Calculated properties

[r²SCAN] dangling bond on a Ge atom bonded to three Ge, with added OH, near the interface of SiO₂ on Ge(001), z = 1.0 Å into Ge, with z = 0 at interface 2 (remark: one site in one model; shallow levels aren't counted; a lower structure may be missing; its depth differs with its charge): equilibrium charge state for any Fermi level position in the Ge gap = 0.00 e
[r2SCAN ΔSCF] amorphous Ga₂O₃, Ga atom (with a share of the trapped electrons; neighbours O at 1.89, 1.96, 1.97 and 2.17 Å; nearest metal Ga at 2.78 Å; 1.66 Å from the defect) at an O vacancy (charge 0; the missing O was bonded to 3 Ga; nearest metals Ga at 1.4 Å, Ga at 1.7 Å, Ga at 2.5 Å, Ga at 3.3 Å and Ga at 3.4 Å) (remark: not checked against measurements; a learned potential made the glass): Ga 2p core-level shift (CLS) from the mean Ga binding energy in the pristine film = -0.07 eV
[ωB97M-V/SMD//B3LYP-D4] TS2 for Si–O bond cleavage in Si(OH)F₂-OSiH₃ (SiO₂ cluster model) by aqueous OH⁻, 1 further explicit water, etchant at 1 mol/L, associative path; at this point: Si-O breaks and H transfer: Wiberg bond order (WBO) of the silicon–oxygen bond to the leaving group = 0.15, net atomic charge of the silicon centre from intrinsic atomic orbitals = 2.01 e, IAO charge on the leaving O = -1.08 e
[HSE06 on r2SCAN geometries] CdTe (F-43m) with I replacing 3.12% of the Te atoms (4.5×10²⁰ cm⁻³), ordered neutral dopants, r2SCAN+rVV10 lattice parameters of the pristine host, spin-orbit coupling neglected (remark: not checked against measurements): EF relative to the CB edge (undoped host, rigid bands, equal number of added electrons) = 1.035 eV, Fermi-level DOS of the undoped crystal in the rigid-band approximation (RBA) at the same electron density n = 1.6e+21 per eV per cm³
[optB88-vdW//rev-vdW-DF2] NH₃* → NH₂* + H* on Ir(211) precovered with 1.8 CH₂CHCH₂/nm², slab area 1.09 × 10⁻¹⁴ cm² per cell (remark: the same calculation in rev-vdW-DF2 missed its lab check on clean surfaces' barriers; any barrier to entering the layer is left out): apparent activation barrier, referenced to the gas-phase reactant = -0.19 eV
[transition-state theory on HSE06-D3(BJ)//r2SCAN+rVV10 with a CCSD(T) cluster correction] Si(100)-(2×1), with one H on each dimer atom, reaction Si-H* + SiH2(NMe2)2 → Si-SiH2(NMe2)* + HNMe2 (ligand exchange on a hydrogen-ended surface), 1.18 nm² cell (remark: not checked against measurements; a higher saddle may lie on the way): lg(k/s⁻¹) for passage over the barrier from the adsorbed state at 100 °C = -4.4, lg(k/s⁻¹) for passage over the barrier from the adsorbed state at 200 °C = -0.9, lg(k/s⁻¹) for passage over the barrier from the adsorbed state at 300 °C = 1.4, lg(k/s⁻¹) for passage over the barrier from the adsorbed state at 400 °C = 3.0
[LAK on r2SCAN geometries] cubic SiC (3C, F-43m) with 3.12% of the carbon atoms replaced by sulfur (1.5×10²¹ cm⁻³), periodic neutral impurities, r2SCAN lattice of the undoped host, spin-orbit coupling neglected (remark: the same calculation in HSE06 missed its lab check): optical mass for the same number of electrons added to the frozen bands of the undoped host = 0.419 m0, bare plasma energy for the same number of electrons in the rigid bands of the undoped host = 3.15 eV
[r²SCAN] ordered Sc₀.₁₂₅Al₀.₈₇₅N (Cm), platinum atom occupying an aluminum lattice site, ordered-alloy cell, site 2a, N coordination number 4, mean interatomic distance to these N atoms 1.91 Å (remark: this charge state isn't settled): Bader charge of the Pt atom in charge state +1 = 0.86 e, Bader charge of the Pt atom in charge state -1 = 0.27 e